Computed values

According to r²SCAN+rVV10, the band of the Mo-O stretch of O bonded to Mo (mixed with the Si-O stretch of O bonded to Mo and Si; the higher in wavenumber of 2 such; one mode per cell) at the reacting site after the step O-MoOCl3* + H → O-MoOCl2* + HCl (earlier: MoOCl4 binds at O-H and loses Cl as HCl) on α-cristobalite SiO2(101) surface with 4.9 single silanol groups per nm² (supercell cross-section 1.6 nm²) (remark: such values missed their lab check in r2SCAN+rVV10; the product may have lower forms) has a vibrational frequency in the harmonic approximation of 1055 cm-1 and a harmonic vibrational frequency upon H-to-D isotopic substitution of 1055 cm-1.